According to r2SCAN, Cd5Hg3S8 [P3m1] has a softest optical mode frequency at q = 0 (negative if unstable) of 15.79 cm-1.
At the GW (G₀W₀@PBEsol) level, hcp Al [P63/mmc] (+0.8% uniaxial strain along [0001]) (remark: doubtful: the k-mesh, or the interpolation on it, may be too coarse) shows a mean density of states in a window of roughly ±0.2 eV centred on E_F of 0.414 states/eV per atom.
According to rigid-ion Morse (force field), rhombohedral Zn2ZrTiO6 [R3] has a stiffness matrix element C44 of 100.4 GPa, an isotropic Poisson ratio (VRH) of 0.284, a polycrystalline longitudinal sound velocity of 7.645 km/s, a polycrystalline transverse sound velocity of 4.200 km/s and a Debye temperature derived from elastic moduli of 630.5 K.
According to SevenNet-l3i5+D3(BJ) (machine-learned potential), rhombohedral KMgZnBO3Cl2 [R3] has a polycrystalline transverse sound velocity of 2.321 km/s and a Debye temperature derived from elastic moduli of 280.5 K.
According to PBEsol, rhombohedral BaNiSi2 [R3m] has a bulk elastic modulus of 80 GPa.
According to PBEsol+D3(BJ)+SOC, RbCsMgBrCl3 [I4mm] (+3% biaxial strain in the (001) plane, other dimensions held) has a strain-induced change in total energy of 9.034 meV atom⁻¹ and an average in-plane stress (tensile positive) of 1.532 GPa.
At the MACE-MPA-0 (machine-learned potential) level, tetragonal CoNi5 [P4/mmm] shows a stiffness matrix element C44 of 138.5 GPa, an isotropic Poisson ratio (VRH) of 0.300, a polycrystalline longitudinal sound velocity of 6.287 km/s, a polycrystalline transverse sound velocity of 3.363 km/s and a Debye temperature derived from elastic moduli of 503.8 K.
At the GW (G₀W₀@r2SCAN) level, tetragonal Cs2AlH5 [P4/mmm] shows a calculated smallest valence-to-conduction band gap at the same k-point of 4.837 eV.
According to r2SCAN, alpha-gallium sesquioxide [R-3c] (uniaxially strained by +4.5% along [1-100], zero transverse strain) has a nearest-neighbor distance averaged over all atoms of 1.939 Å, a minimum first-shell coordination distance d_min of Ga of 1.928 Å and a longest Ga bond length in the first coordination shell of 2.143 Å.
At the r2SCAN level, In3Al3P5Bi [P3m1] shows a mean density of states in a window of roughly ±0.4 eV centred on E_F of 0.131 states/eV per atom.
According to PBEsol+D3, rhombohedral Mg2CdTeO6 [R3] has an electron effective mass of 0.33 m0.
According to HSE06+D3(BJ), rhombohedral Na2PtI6 [R-3] has an electron effective mass of 1.35 m0.